Computed values

As2 Cs2 Pt1 [Cmcm, no. 63] by DFT (r2SCAN) => formation energy -0.66 eV/atom